6H-BaTiO3 (uniaxial [1-100] strain of -2%) was studied in DFT (PBE), where its total energy per atom referenced to zero strain equals 3.743 meV atom⁻¹ and its longitudinal stress in uniaxial tension (+) or compression (−) equals -4.476 GPa.
O6 Pb2 Ti1 Zr1 in #107 ((001) in-plane biaxial strain of -0.8%) was studied in DFT (PBEsol), where its total energy per atom referenced to zero strain equals 1.182 meV atom⁻¹ and its average in-plane stress (tensile positive) equals -1.742 GPa.
Within DFT (PBEsol), a freestanding sheet of Pt4 Se10 Sn1 (biaxial in-plane strain ε = +1%) is found to have a total energy per atom referenced to zero strain of 2.176 meV atom⁻¹ and an avg. in-plane σ_2D (tension > 0) of 0.889 N/m.
Within SevenNet-0 (machine-learned potential), trirutile-type MgTa2O6 (uniaxial [001] strain of +0.8%) is found to have a total energy per atom referenced to zero strain of 0.593 meV atom⁻¹ and a longitudinal stress in uniaxial tension (+) or compression (−) of 2.022 GPa.
Within DFT (PBEsol), Zn2STe in P3m1 (-1.5% biaxial strain in the (11-20) plane) is found to have a total energy per atom referenced to zero strain of 3.930 meV atom⁻¹ and an average in-plane stress (tensile positive) of -1.678 GPa.
Cr1 Mo1 O6 Sr2 in #123 ((001) in-plane biaxial strain of -1%) was studied in DFT-LDA (remark: not the ground state; doubtful), where its total energy per atom referenced to zero strain equals 3.238 meV atom⁻¹.
Hf2 O8 Ti1 Zr1 in #3 (+1.6% uniaxial deformation along [001], cell otherwise fixed) was studied in DFT (PBEsol), where its total energy per atom referenced to zero strain equals 2.191 meV atom⁻¹ and its longitudinal stress in uniaxial tension (+) or compression (−) equals 3.247 GPa.
Within PET-OMat-S (machine-learned potential), Br1 Ca1 Cs1 I2 in #47 ((001) in-plane biaxial strain of -1%) is found to have a total energy per atom referenced to zero strain of 0.946 meV atom⁻¹ and an average in-plane stress (tensile positive) of -0.349 GPa.
Sn2S3Se in Pmc21 (-1% uniaxial strain along [010]) was studied in PBE+D3(BJ), where its total energy per atom referenced to zero strain equals 0.831 meV atom⁻¹ and its longitudinal stress in uniaxial tension (+) or compression (−) equals -1.097 GPa.
Ba2 O6 Pb1 Sn1 in #123 (+1% uniaxial deformation along [110], cell otherwise fixed) was studied in PET-OMAD-S (machine-learned potential), where its total energy per atom referenced to zero strain equals 1.096 meV atom⁻¹ and its longitudinal stress in uniaxial tension (+) or compression (−) equals 2.306 GPa.
Au1 Cu1 Sn2 in #156 (uniaxial [0001] strain of +2%) was studied in DFT-LDA (remark: doubtful), where its total energy per atom referenced to zero strain equals 3.746 meV atom⁻¹.
MgCu2Se2 in P-4m2 (-0.5% uniaxial strain along [100]) was studied in rSCAN, where its total energy per atom referenced to zero strain equals 0.119 meV atom⁻¹ and its longitudinal stress in uniaxial tension (+) or compression (−) equals -0.341 GPa.